Calculated properties

- Sn4Cd2Te5S in Cmmm: r2SCAN+SOC N(E) within ~0.4 eV of E_F 0.161 states/eV per atom
- monoclinic SnW₃S₄Se₄ in Pm: GFN1-xTB (tight binding) (remark: doubtful: it relaxed to a cell whose proportions differ from the given one's by over 8%) N(E) within ~0.4 eV of E_F 0.246 states/eV per atom